DFT results

a collision-limit estimate on PBE0-D3(BJ) predicts that the gas-phase reaction Zr(NH2)2(NMe2)2 → Zr(NH2)2(NMe2) + NMe2 (remark: not checked against measurements) has a common logarithm of an upper bound on the high-pressure-limit rate constant in s⁻¹ at 200 °C of -18.9, a common logarithm of an upper bound on the high-pressure-limit rate constant in s⁻¹ at 300 °C of -12.2 and a common logarithm of an upper bound on the high-pressure-limit rate constant in s⁻¹ at 400 °C of -7.6.